Simulation summary

HSE06 hybrid DFT gives the BeCdZnTe3 (11-20) surface (P3m1, no. 156) (film 4.3 angstroms in thickness) a calculated VBM–CBM gap of 3.2 eV.
r2SCAN meta-GGA gives L1₂-ordered Pt3Ag (remark: doubtful) an avg. Fermi velocity v_F of 4.140 10⁵ m/s.
MACE-MPA-0 (machine-learned potential) gives LaPd3RhHg (R3m) a bulk modulus of 105 GPa.
WC predicts that the PtGe2 (110) surface (Pnnm, no. 58) (film 4.2 angstroms in thickness) has an electronic density of states near the Fermi level (within about 0.4 eV) of 0.766 states/eV per atom.
r2SCAN meta-GGA gives a (100) slab of ScGeO (ca. 7 Å thick, in the ordered crystal's own setting) an electronic density of states near the Fermi level (within about 0.2 eV) of 0.300 states/eV per atom.
r2SCAN+SOC gives CaAuZn2Ga (Fmm2, no. 42) an electronic density of states near the Fermi level (within about 0.4 eV) of 0.425 states/eV per atom.
PET-OMat-S (machine-learned potential) predicts that sulfur-site antimony (Sb_S) in MgHgS2 (R-3m, no. 166) (1 in every 14 substituted) has an energy of substitution of 2.5 eV.
r2SCAN meta-GGA gives a neutral aluminum vacancy defect (Vac_Al) (site 2 of 2) in In3AlNP3 (R3m, no. 160) (48-atom host supercell) an average outward breathing displacement of the defect's nearest neighbours of -0.649 Å and a largest host-atom relaxation distance of 2.199 Å.